First-principles data

Task: estimate the r2SCAN result for Rh at infinite dilution in MnP-type palladium monosilicide (remark: it replaces Pd; with a chemical potential of -1.02 eV for the replaced atom).
Answer: heat of solution ΔH_sol from the pure element -1.89 eV

Q: What does r2SCAN with HSE06 band edges give for interstitial Li (Li(i)) in LiAsF6 (lithium hexafluoroarsenate) (R-3) (remark: further charges may be stable)?
A: The free-to-bound emission linewidth at 300 K (hole capture in charge state 0) is 1.00 eV.

Q: What does r2SCAN give for a self-trapped hole (STH) in cubic strontium titanate (remark: The perfect crystal gains by a distortion that a defect or a carrier set off in another calculation, so it is probably unstable at 0 K, and these numbers are for the undistorted form)?
A: The E_ST is 0.15 eV, the level energy relative to the VBM (E − E_VBM) is 0.88 eV, the distortion energy E_dist is 0.73 eV and the hopping barrier is 0.05 eV.

Q: What does r2SCAN+rVV10 with HSE06 band edges give for an Er dopant on a Sr site (Er(Sr)) in Sr3AlSb3 (strontium aluminum antimonide) (Cmce) (8f (0, 0.19, 0.15)) (remark: 4f levels left out)?
A: The E(0/+) - E_VBM is 1.00 eV and the donor ionization energy (0/+) is 0.02 eV.

Q: What does r2SCAN give for the (001) surface of Hf2NiRuSb2 (hafnium nickel ruthenium antimonide) (I-42d) (outermost layer Ru (out of NiRu), subsurface Hf2Sb2)?
A: The vacuum work function is 3.5 eV.

Task: estimate the r2SCAN+rVV10 with HSE06 band edges result for a P dopant on a S site (P(S)) in InSiS3 (C2/m) (Wyck. 4i, x/a = 0.31, y/b = 0, z/c = 0.11).
Answer: E(+/3+) - E_VBM 0.15 eV, E_CBM - E(+/3+) 2.14 eV, E(0/+) - E_VBM 0.83 eV, donor ionization energy (0/+) 1.46 eV, acceptor ionization energy (−/0) 0.95 eV and E_CBM - E(−/0) 1.33 eV

Q: What does r2SCAN give for the (0001) surface of corundum-type Mg4Ta2O9 (outermost layer Mg, subsurface 3 O, from the bulk band edges)?
A: The IP is 5.7 eV.

Task: estimate the r2SCAN+rVV10 result for a neutral Ga vacancy (V(Ga)) in Sr2YGaTe5 (strontium yttrium gallium telluride) (Cmc2_1) (Ga-rich conditions).
Answer: energy of formation 2.5 eV

Task: estimate the r2SCAN with HSE06 band edges result for a K dopant on a Ba site (K(Ba)) in BaBi2O6 (barium bismuth oxide) (P-31m).
Answer: unpaired electron count at charge +1 0.00, unpaired electron count at charge 0 1 and unpaired electron count at charge -1 0.00

Task: estimate the HSE06 result for the (10-10) surface of MgZnMnF6 (magnesium zinc manganese fluoride) (P-31c) (outermost layer ZnF2 (out of MgZnF4), subsurface MgF2 (out of MgZnF4) and Mn2F4, from the bulk band edges).
Answer: CBM depth below vacuum 1.9 eV

Task: estimate the r2SCAN result for the (110) surface of MgZr3N (magnesium zirconium nitride) (Pm-3m) (outermost layer a half-occupied layer of Zr, subsurface MgZrN).
Answer: surface energy γ 2.0 J/m²

Q: What does r2SCAN give for the (106) surface of BaMg2Sn2 intermetallic (P4/nmm) (outermost layer Mg3Sn, subsurface MgSn3)?
A: The vacuum work function is 3.7 eV.

Task: estimate the r2SCAN result for the (0001) surface of MoNiP8 (P-31c) (ending in P over 3 P).
Answer: vacuum work function 5.1 eV

Q: What does r2SCAN give for the (101) surface of CuMoO4-III (P-1) (ending in O over O)?
A: The surface energy γ is 0.6 J/m².

Q: What does r2SCAN give for a randomly mixed alloy of Mn0.143Mg1.857Si (Fm-3m)?
A: The average volume per atom is 21 Å3/atom.

Q: What does r2SCAN+rVV10 give for the (20-1) surface of Ag2Ga2TeSe3 (C2) (ending in Se over Ga, from the bulk band edges)?
A: The CBM depth below vacuum is 4.7 eV.

Task: estimate the r2SCAN+rVV10 result for SrCaIrAl intermetallic (R3m).
Answer: electronic density of states N(E_F) with SO coupling 0.59 per eV per atom

Task: estimate the r2SCAN result for the (31-1) surface of Sr2PdIrO6 (strontium palladium iridium oxide) (C2/m) (outermost layer O, subsurface O, O and Sr2PdIr, from the bulk band edges).
Answer: CBM depth below vacuum 4.6 eV

Task: estimate the DD-RSH-CAM result for an As vacancy (V(As)) in CdIn2GeAs4 (I-42m).
Answer: E(0/+) - E_VBM 0.48 eV and donor ionization energy (0/+) 0.06 eV

Q: What does r2SCAN give for the (010) surface of MgP2O6 (magnesium metaphosphate) (C2/c) (outermost layer 2 O, subsurface Mg)?
A: The surface relaxation Δz of the outer O atoms (relative to the slab center, outward positive) is 0.12 Å.

Q: What does r2SCAN with HSE06 band edges give for a Ga dopant on a Ge site (Ga(Ge)) in Ca3Ge4 (calcium germanide) (P6_3/m) (6h position, fractional coordinates 0.37, 0.06, 0.25)?
A: The unpaired electron count at charge 0 is 1 and the unpaired electron count at charge -1 is 0.00.

Task: estimate the r2SCAN result for a neutral Ru vacancy (V(Ru)) in RuSb (ruthenium antimonide) (Pnma) (Ru-rich conditions).
Answer: unrelaxed E_form 0.06 eV and total magnetic moment change ΔM 0.0 Bohr magnetons

Task: estimate the r2SCAN with HSE06 band edges result for Al on Si's site in Ag2ZnSiSe4 (I-4) (in the growth that favours it most).
Answer: defect formation energy at mid-gap 0.10 eV

Task: estimate the r2SCAN with HSE06 band edges result for interstitial H in YScO3 (P63cm) (remark: further charges may be stable).
Answer: E(−/+) - E_VBM 3.08 eV and E_CBM - E(−/+) 1.79 eV

Task: estimate the r2SCAN result for the (0001) surface of Pt2ZrAl intermetallic (P6_3/mmc) (outermost layer Pt, subsurface Al and, on the other side, outermost layer Zr, subsurface Pt).
Answer: surface energy averaged over both terminations 2.02 J/m² and mean tensile surface stress averaged over in-plane directions 0.7 N/m

Q: What does r2SCAN+U give for the (110) surface of Sr2TaMoO6 (I4/m) (ending in O over TaMoO2 and, on the other side, ending in Sr2O2 over O)?
A: The surface energy averaged over both terminations is 1.35 J/m², the onset of empty surface states below the bulk CB edge is 0.20 eV and the mean tensile surface stress averaged over in-plane directions is 1.1 N/m.

Task: estimate the r2SCAN result for the (20-1) surface of NiTi4S8 (nickel titanium sulfide) (C2/m) (outermost layer a half-occupied layer of Ni, subsurface 4 S).
Answer: surface energy γ 0.3 J/m²

Task: estimate the r2SCAN+rVV10 with HSE06 band edges result for a Se vacancy (V(Se)) in CuHgSeBr (Pmma) (remark: further charges may be stable).
Answer: ZPL energy for hole capture by the -2 charge state 1.34 eV, relaxation energy for hole capture in charge state -2 0.20 eV, average phonon energy for hole capture in charge state -2 12 meV, crossing-point barrier for nonradiative multiphonon hole capture by the center in charge state -2 1.61 eV, PL peak position for radiative hole capture by the -2 charge state 1.14 eV and free-to-bound emission linewidth at 300 K (hole capture in charge state -2) 0.24 eV

Q: What does r2SCAN give for the (011) surface of SrAu2 (Imma) (ending in SrAu over Au)?
A: The vacuum work function is 2.8 eV.

Q: What does r2SCAN give for a neutral Rh vacancy (V(Rh)) in RhPO4 (rhodium phosphate) (Imma) (8g position, fractional coordinates 0.25, 0.13, 0.25, Rh-rich chemical potential)?
A: The unrelaxed E_form is 5.47 eV and the total magnetic moment change ΔM is 3 Bohr magnetons.

Task: estimate the r2SCAN+rVV10 with HSE06 band edges result for a Tm dopant on an In site (Tm(In)) in In3AsSe6 (P-1) (Wyckoff position 2i (0.35, 0.64, 0.64), at the chemical potential limit that most favours the defect).
Answer: defect formation energy at mid-gap 0.31 eV

Task: estimate the PBE0 result for a Mg dopant on a Si site paired with the Na interstitial (Mg(Si)–Na(i)) in alpha-quartz silica (P3_221) (remark: the host may rearrange around Mg_Si–Na_i(+1)).
Answer: E(0/+) - E_VBM 2.18 eV